DFT results

Calculations on Al1 As1 Ga1 Sb1 [R3m] with DFT-PBEsol yield an a-axis length of 4.191 Å and a unit-cell edge length c of 20.51 Å.